## Al1 Mn2 Si1 (Pmmm)
r2SCAN + spin-orbit coupling results
orbital moments (spins along b, Mn): 0.016 μB
orbital moments (spins along c, Mn): 0.020 μB

## copper(I) tetrathiophosphate (Pmn2_1), at the r2SCAN geometry
G0W0@r2SCAN, plus r2SCAN's shift by spin-orbit coupling results
computed band gap: 2.2 eV

## MnPd6Au (P4/mmm)
r2SCAN + spin-orbit coupling results
orbital moments (spins along c, Mn): 0.015 μB
orbital moments (spins along a, Mn): 0.015 μB

## Ba1 Np1 Pd1 Te3 (P2_1/m)
r2SCAN+rVV10 results
states at Fermi level with spin-orbit coupling: 0.39 per eV per atom

## spinel MnCr2S4 (Fd-3m), neutral Cr vacancy, Cr-rich
DFT (r2SCAN) results
remark: ends as Mn on Cr's site beside a vacancy of Mn
change of net moment: 4 μB

## Y2PtAg3 (Pmm2)
DFT (r2SCAN) results
field gradient Vzz (Pt): 22.9 ×10²¹ V/m²
field gradient's asymmetry (Pt): 0.57

## Ce1 La1 O2 Os2 P2 (P4mm)
DFT (r2SCAN) results
quadrupole coupling size (Os): 499 MHz
highest NQR line (Os): 250 MHz
field gradient's asymmetry (O): 0.14

## Au1 H1 Rb3 (P2_1/m)
r2SCAN+rVV10 results
net magnetic moment: 0.0 μB per atom

## scheelite lanthanum orthoniobate, Nb antisite on the La site, in the growth regime where the defect forms most readily
r2SCAN with HSE06 band edges results
formation energy with Fermi level at valence band top (charge +2): -5.38 eV
formation energy with Fermi level at valence band top (charge +1): -2.14 eV
formation energy with Fermi level at valence band top (charge 0): 2.09 eV
formation energy with Fermi level at valence band top (charge -2): 12.64 eV

## Au2 Ba3 Zn4 (C2/m), 197Au nuclear gamma resonance (NGR) spectrum
DFT (r2SCAN) results
quadrupole splitting (Au): 3.14 mm/s
field gradient Vzz (Au): 29.6 ×10²¹ V/m²
field gradient's asymmetry (Au): 0.01

## full-Heusler Rh2FeSn (Fm-3m)
r2SCAN + spin-orbit coupling results
magnetic anisotropy constant: 2.00 MJ/m³
magnetic anisotropy energy: 0.75 meV per magnetic atom

## As4 Au2 Sr1 (Fddd)
r2SCAN+rVV10 results
field gradient Vzz (Au): -64.5 ×10²¹ V/m²
field gradient's asymmetry (Au): 0.15